Computed values

According to DFT-r2SCAN, NiZn5 [R32] has a density of 8.198 g/cm³, a mean distance to the nearest neighbour of 2.600 Å, a lattice constant a of 4.620 Å, a lattice constant c of 12.68 Å and a mean distance from the Ni site to its 12 nearest neighbours of 2.634 Å.
At the r2SCAN+D3(BJ) level, Ag2TeBr6 [R-3] shows a density of 5.188 g/cm³, a mean distance to the nearest neighbour of 2.753 Å, a lattice constant a of 7.023 Å, a lattice constant c of 18.50 Å and a mean distance from the Br site to its 3 nearest neighbours of 2.831 Å.
According to DFT-r2SCAN, Y3InO [Pm-3m] has a density of 6.077 g/cm³, a mean distance to the nearest neighbour of 2.583 Å, a lattice constant a of 4.771 Å and a mean distance from the In site to its 12 nearest neighbours of 3.374 Å.
At the DFT-r2SCAN level, Na3In3SeS5 [P31m] shows a density of 4.171 g/cm³, a mean distance to the nearest neighbour of 2.702 Å, a lattice constant a of 6.633 Å, a lattice constant c of 6.821 Å, a mean distance from Se to its 6 nearest neighbours of 2.847 Å and a mean distance from S to its 6 nearest neighbours of 2.788 Å.
According to DFT-HSE06, HgBe3Se4 [P-43m] has a density of 5.682 g/cm³, a mean distance to the nearest neighbour of 2.317 Å, a lattice constant a of 5.416 Å and a mean distance from the Be site to its 4 nearest neighbours of 2.281 Å.
According to HSE06+D3, BS [Fmm2] has a density of 2.602 g/cm³, a mean distance to the nearest neighbour of 1.826 Å, a lattice constant a of 3.015 Å, a lattice constant b of 13.91 Å, a lattice constant c of 5.218 Å and a mean distance from the S site to its 3 nearest neighbours of 1.930 Å.
According to DFT-r2SCAN, Na2PbGeBr6 [R3] (at 3 GPa) has a density of 4.720 g/cm³, a mean distance to the nearest neighbour of 2.780 Å and a mean distance from the Na site to its 6 nearest neighbours of 2.841 Å.
At the DFT-r2SCAN level, Mn3Ga [Fm-3m] (remark: not the ground state) shows a density of 6.683 g/cm³, a mean distance to the nearest neighbour of 2.665 Å, a lattice constant a of 6.154 Å and a mean distance from the Ga site to its 8 nearest neighbours of 2.665 Å. Experiment gives Mn3Ga (D0_3, Fm-3m) a = 5.91 Å (cubic, out-of-plane parameter, film on V (001)). Experiment gives Mn3Ga (tetragonal, I4/mmm) a density of 7184 kg/m³ (300 K, from X-ray cell).
According to DFT-r2SCAN, Sr2AuP [R3m] has a density of 5.253 g/cm³, a mean distance to the nearest neighbour of 3.086 Å, a lattice constant a of 4.438 Å, a lattice constant c of 22.41 Å and a mean distance from the Sr site to its 6 nearest neighbours of 3.180 Å.
At the DFT-r2SCAN level, LaCo2In2B [P4/mmm] shows a density of 7.903 g/cm³, a mean distance to the nearest neighbour of 2.409 Å, a lattice constant a of 4.145 Å, a lattice constant c of 6.082 Å and a mean distance from the In site to its 4 nearest neighbours of 2.597 Å.
According to DFT-r2SCAN, TaRuIrRh [Pmmm] has a density of 16.45 g/cm³, a mean distance to the nearest neighbour of 2.736 Å, a lattice constant a of 3.865 Å, a lattice constant b of 3.873 Å, a lattice constant c of 3.892 Å and a mean distance from the Rh site to its 12 nearest neighbours of 2.741 Å.
According to DFT-r2SCAN, BaSrLaTaO6 [R3] has a density of 6.757 g/cm³, a mean distance to the nearest neighbour of 2.158 Å, a lattice constant a of 6.115 Å, a lattice constant c of 14.59 Å, a mean distance from Ba to its 3 nearest neighbours of 2.652 Å and a mean distance from Sr to its 3 nearest neighbours of 2.559 Å.
At the DFT-r2SCAN level, LiMgLaPd2 [F222] shows a density of 6.226 g/cm³, a mean distance to the nearest neighbour of 2.791 Å, a mean distance from Mg to its 8 nearest neighbours of 2.769 Å and a mean distance from Li to its 8 nearest neighbours of 2.769 Å.
At the DFT-r2SCAN level, MgZnO2 [P4/mmm] shows a density of 5.305 g/cm³, a mean distance to the nearest neighbour of 2.117 Å, a lattice constant a of 2.999 Å, a lattice constant c of 4.235 Å and a mean distance from the Zn site to its 4 nearest neighbours of 2.119 Å.
At the DFT-r2SCAN level, LiCaRuGa3 [R3m] shows a density of 5.645 g/cm³, a mean distance to the nearest neighbour of 2.700 Å, a mean distance from Ca to its 16 nearest neighbours of 3.147 Å and a mean distance from Li to its 16 nearest neighbours of 3.145 Å.
According to DFT-r2SCAN, WTaRuNi [Pmmm] has a density of 15.18 g/cm³, a mean distance to the nearest neighbour of 2.698 Å, a lattice constant a of 3.787 Å, a lattice constant b of 3.844 Å, a lattice constant c of 3.943 Å and a mean distance from the Ta site to its 12 nearest neighbours of 2.728 Å.
At the DFT-r2SCAN level, SrZnSb [P6_3/mmc] shows a density of 5.500 g/cm³, a mean distance to the nearest neighbour of 2.904 Å, a lattice constant a of 4.502 Å, a lattice constant c of 9.451 Å and a mean distance from the Zn site to its 3 nearest neighbours of 2.599 Å.
At the DFT-r2SCAN level, Hf4Te3Se [C2] shows a density of 10.84 g/cm³, a mean distance to the nearest neighbour of 2.815 Å, a lattice constant a of 5.283 Å, a lattice constant b of 12.92 Å, a lattice constant c of 5.279 Å and a β of the conventional cell of 90.03 °.
At the DFT-r2SCAN level, SrPt2GeAl [I-4m2] shows a density of 9.604 g/cm³, a mean distance to the nearest neighbour of 2.681 Å, a lattice constant a of 4.300 Å, a lattice constant c of 10.80 Å and a mean distance from the Ge site to its 4 nearest neighbours of 2.515 Å.
According to DFT-HSE06, Mg6NPSb2 [Fm-3m] has a density of 3.746 g/cm³, a mean distance to the nearest neighbour of 2.375 Å, a lattice constant a of 9.166 Å and a mean distance from the Sb site to its 12 nearest neighbours of 3.246 Å.
According to DFT-PBEsol, LaYMn2Co2Sb4 [C222] has a density of 7.764 g/cm³, a mean distance to the nearest neighbour of 2.673 Å, a lattice constant a of 6.055 Å, a lattice constant b of 10.99 Å, a lattice constant c of 6.059 Å and a mean distance from the Sb site to its 4 nearest neighbours of 2.507 Å.
At the DFT-r2SCAN level, InGa3PBi3 [Amm2] shows a density of 6.694 g/cm³, a mean distance to the nearest neighbour of 2.628 Å, a lattice constant a of 4.388 Å, a lattice constant b of 8.841 Å, a lattice constant c of 12.56 Å and a mean distance from the Bi site to its 4 nearest neighbours of 2.778 Å.
At the DFT-r2SCAN level, YVO4 [P4/nbm] shows a density of 4.820 g/cm³, a mean distance to the nearest neighbour of 1.841 Å, a lattice constant a of 5.442 Å, a lattice constant c of 4.744 Å and a shortest distance from V to another atom of 1.735 Å. When YVO4 (I41/amd) is measured, the density is 4.22 g/cm³ (298 K).
At the DFT-r2SCAN level, Cs2AuPbF6 [Fm-3m] shows a density of 6.488 g/cm³, a mean distance to the nearest neighbour of 2.509 Å, a lattice constant a of 9.293 Å and a mean distance from the Au site to its 6 nearest neighbours of 2.312 Å.
At the DFT-r2SCAN level, Cs2AcLaSe4 [P2/m] shows a density of 5.208 g/cm³, a mean distance to the nearest neighbour of 3.223 Å, a lattice constant a of 7.896 Å, a lattice constant b of 4.558 Å, a lattice constant c of 8.797 Å and a β of the conventional cell of 107.4 °.
According to DFT-HSE06, Sr2TiGeO6 [Fm-3m] has a density of 5.732 g/cm³, a mean distance to the nearest neighbour of 2.065 Å, a lattice constant a of 7.685 Å and a mean distance from the Ge site to its 6 nearest neighbours of 1.895 Å.
At the DFT-PBEsol level, ordered Hf0.75Zr0.25Pb2 [Cm] shows a density of 12.91 g/cm³, a mean distance to the nearest neighbour of 3.074 Å, a lattice constant a of 8.537 Å, a lattice constant b of 8.785 Å, a lattice constant c of 8.121 Å and a β of the conventional cell of 105.2 °.
According to DFT-r2SCAN, Ni3In2Ag [P6/mmm] has a density of 8.523 g/cm³, a mean distance to the nearest neighbour of 2.600 Å, a lattice constant a of 5.174 Å, a lattice constant c of 4.315 Å and a mean distance from the Ag site to its 6 nearest neighbours of 2.587 Å.
At the DFT-r2SCAN level, ordered Cd0.75Zn0.25Te [R3m] shows a density of 5.648 g/cm³, a mean distance to the nearest neighbour of 2.766 Å, a lattice constant a of 4.554 Å, a lattice constant c of 44.85 Å and a mean distance from the Te site to its 4 nearest neighbours of 2.795 Å.
At the DFT-HSE06 level, Ba2LuFeO6 [Fm-3m] (remark: not the ground state) shows a density of 7.480 g/cm³, a mean distance to the nearest neighbour of 2.099 Å, a lattice constant a of 8.113 Å and a mean distance from the Lu site to its 6 nearest neighbours of 2.192 Å.
At the DFT-r2SCAN level, ordered Ge0.8Sn0.2Te [R-3m] shows a density of 6.282 g/cm³, a mean distance to the nearest neighbour of 3.011 Å, a lattice constant a of 4.273 Å, a lattice constant c of 52.52 Å and a mean distance from the Ge site to its 6 nearest neighbours of 2.997 Å.
At the DFT-r2SCAN level, Ti2Mo2GeSi [P4mm] shows a density of 6.849 g/cm³, a mean distance to the nearest neighbour of 2.577 Å, a lattice constant a of 3.660 Å, a lattice constant c of 7.028 Å and a mean distance from the Mo site to its 8 nearest neighbours of 2.634 Å.